| formula | case | functional | remark | result |
|---|---|---|---|---|
| gas-phase dissociative ionization e⁻ + i-C3F7OCH3 → (CF3)2CFOCH2⁺ + H + 2 e⁻ | parent molecule: heptafluoroisopropyl methyl ether | B2GP-PLYP-D3(BJ)//ωB97X-D3(BJ) | this method's mean absolute error is over its lab check's limit | thermodynamic energy threshold E_thr at 0 K 12.11 eV |
| c-Si | substitutional tungsten atom, neutral charge state, spin magnetic moment 2 μ_B | r2SCAN + T-matrix and Boltzmann transport | this method missed its lab check; leaves out scattering by the defect's spin or reorientation; rough, as it's largely extrapolated to long waves | phonon heat conductivity for 1 × 10²¹ defects per cubic centimeter at 300 K 16.1 W m⁻¹ K⁻¹ |